DFT results

According to DFT-r2SCAN, alpha-manganese monoselenide has a bulk modulus B of 72 GPa.

At the r²SCAN+U level, ZnCoCr4O8 (F-43m) shows a bulk modulus B of 198 GPa.

At the r²SCAN+rVV10 level, AgAlTe2 (P-4m2) shows a bulk modulus B of 51 GPa.

At the DFT-r2SCAN level, Sr5V3O13 (P-3) shows a bulk modulus B of 75 GPa.